crystal, case, theory, remark, "energy difference between final and initial states, E_f − Ei [eV]"
dangling bond on a Si atom with two Si-Ge bonds and one Si-Si bond near the interface of a HfO2/SiO2 gate stack on Si0.75Ge0.25(001) pseudomorphically strained to Si, "0.6 Å into the Si0.75Ge0.25 from interface 4, the lower (001) face of Si0.75Ge0.25 against SiO2, total charge 0, reaction: Si-F → bare Si + F in a nearby bond", RPBE, one path at one site in one model; not checked against measurements, 1.57